First-principles data

## Mg2AgO6I (R3)
SevenNet-l3i5 (machine-learned potential) results
E_form: -1.20 eV atom⁻¹

## IrCu2Al4 (Cmmm, #65), under 3 GPa
DFT (r2SCAN) results
electronic DOS in a window of about ±0.2 eV centered on the Fermi energy: 0.224 states/eV per atom

## EuNiSn3 (I4mm, #107)
PET-OMat-S (machine-learned potential) results
cell volume per atom: 24.5 A^3/atom

## tin monoxide (Pmn21, #31)
r2SCAN+D3(BJ) results
unit-cell edge length a: 3.306 angstrom
ρ_calc: 5.829 g/cm3
average distance from each atom to its closest neighbor: 2.121 angstrom
distance from oxygen to the closest atom in its first coordination shell: 2.121 angstrom
distance from O to its farthest first-shell neighbor: 2.131 angstrom
lab value: SnO (tetragonal, P4/nmm): density 6.45 g/cm³ (298 K)

## HfTaGe (P4/nmm), at 5 GPa
DFT (r2SCAN) results
electronic DOS in a window of about ±0.2 eV centered on the Fermi energy: 0.321 states/eV per atom

## Ca3Mo2O7 (I4/mmm), on the lattice of Ca3Mn2O7
hybrid DFT (HSE06) results
calculated energy band gap: 0.00 eV

## CrBi4Te7 (C2/m, #12), biaxial ε_∥ = +1.6%, (010) plane
PBEsol+DMFT results
maximum PM-phase persistent d-shell moment: 4.018 μ_B
largest instantaneous d-shell moment m_inst: 4.140 μ_B

## L12 TiRh3, +3.6% [110]/[001] shear strain
DFT (PBEsol) results
calculated energy band gap: 0.00 eV
lab value: unstrained TiRh3 (Pm-3m): band gap 0 eV (a metal, no gap)